Calculated properties

- Zr2CO (P63/mmc, #194): r²SCAN shear modulus 114 GPa, Young's modulus 289 GPa
- Yb2Pd6Si (R-3m, #166): LDA shear modulus 38 GPa, Young's modulus 104 GPa
- RbTi6Cl7 (P3, #143): r2SCAN+rVV10 shear modulus 12 GPa, Young's modulus 32 GPa
- V4WMo3O22 (Cc): r²SCAN shear modulus 46 GPa, Young's modulus 111 GPa
- RbReF6 (R-3, #148): r²SCAN shear modulus 9 GPa, Young's modulus 23 GPa
- Bi3TeS2 (P-3m1, #164): r2SCAN+rVV10 shear modulus 18 GPa, Young's modulus 45 GPa
- MgAl2SiO6 (Cmcm, #63): r²SCAN shear modulus 123 GPa, Young's modulus 304 GPa
- MnCu3P2 (R-3m): r²SCAN shear modulus 28 GPa, Young's modulus 72 GPa